Simulation summary

V2Nb3N5 [P-6m2], neutral missing N atom (next to 3 Nb and 3 V), supercell size: 40 atoms, reference: pure elements by PBEsol → defect formation energy 4.34 eV
Zn3HgBe2S6 (100) surface [C2], 11.1 Å thick film by PBEsol → electron affinity 3.82 eV
Bi2Ag2Ba [P-1], substitutional In impurity at the Ag site (6-fold site), on 1 of 12 sublattice sites by r2SCAN → lattice constant a 4.940 Å, lattice constant b 4.984 Å, lattice constant c 12.08 Å, mean distance from the doped site to its 6 nearest neighbours 3.079 Å, change in volume per atom 1.068 %
manganese aluminum [Pm-3m], substitutional In impurity at the Mn site, on 1 of 16 sublattice sites by r2SCAN → density of states within about 0.4 eV of the Fermi level 0.493 states/eV per atom, spin polarisation near the Fermi level -45.59 %, largest spin moment on one atom 3.475 μB